diffusion of Cr along the (10-12)[1-210] symmetric tilt GB in hcp Ru by PBEsol (remark: the same calculation in r2SCAN missed its lab check) => ΔE_seg (reference: most stable solute site in bulk Ru, negative = segregation favored) -0.52 eV